{"formula": "B19 TiAu martensite", "case": "(110) surface plane, 7.3-Å-thick slab", "xc": "r²SCAN", "remark": "doubtful", "workfunction [eV]": 4.1}